Compound  Space group  System  Theory  Remark  Result
B7N6P  I-4m2  -  PET-OMAD-S (machine-learned potential)  -  volume per atom 6.5 Å³ per atom
trigonal GeSSe  P3m1, #156  -  LDA  doubtful: it includes the strain energy of another functional's geometry  E_form -0.24 eV per atom
hexagonal Co6MgGe6  P6/mmm, #191  +1.2% uniaxial strain along [11-20]  r2SCAN  -  average DOS within approximately ±0.4 eV of the Fermi level 0.474 states/eV per atom; strain energy per atom 1.394 meV per atom; σ_uniaxial (tensile > 0) 3.091 GPa
trigonal Cd2SeTe  P3m1, #156  -  PBEsol  -  structural energy difference relative to the R3m form 2.26 meV per atom
orthorhombic Zn4CdSSe4  Imm2, #44  +1.2% shear strain between [001] and [100]  PBE  -  calculated band-gap energy 1.21 eV
DyNiP  P63/mmc  -  PBE  4f levels left out  calculated E_g sampled on the k-grid (possibly larger than the full-zone gap, set to 0 when less than 0.1 eV) 0.00 eV
tetragonal Ni6FeMn  P4/mmm, #123  -  PBE  -  net magnetic moment μ 1.25 μB per atom
monoclinic GaCsTe2  C2/c, #15  -1% biaxial strain in the (010) plane  PBEsol  -  strain energy per atom 0.850 meV per atom; average in-plane stress (tensile positive) -0.300 GPa